## BaOsGeO₆ (space group P312), +2.4% shear strain between [1-100] and [11-20]
MS-B86bl results
energy relative to the unstrained cell: 1.458 meV/atom
shear stress: 1.307 GPa

## Ti₂V₄Pd₃ (space group Fmm2), +1.5% shear strain between [010] and [001]
SevenNet-l3i5 (machine-learned potential) results
energy relative to the unstrained cell: 0.604 meV/atom
shear stress: 0.877 GPa